First-principles data

According to DFT (LDA), orthorhombic TiAl₃ (space group Fmmm, no. 69) has an electronic density of states near the Fermi level (within about 0.4 eV) of 0.469 states/eV per atom.